GAM gives PbPt5P (P4/mmm) a DOS within ~0.2 eV of EF of 0.352 states/eV per atom, an arithmetic mean of the Voigt and Reuss shear moduli of 54.05 GPa, a Hill-averaged Young's modulus of 146.0 GPa, an elastic constant C11 of 240.0 GPa, an elastic constant C12 of 194.4 GPa and an elastic constant C13 of 90.45 GPa.
HSE06+D3(BJ) gives C34H20F4O2 (P-1) (at 1.5 GPa) (remark: doubtful) a hole effective mass mh* harmonically averaged over directions of 1.823 m_0.
PBEsol gives Sr2AgO2I (R-3m) (on the lattice of Sr2AgO2Br) a me* of 0.79 m_0.
rev-vdW-DF2 predicts that MoTa2S2Se4 (P3m1) has a volume of 21.2 Å³/atom.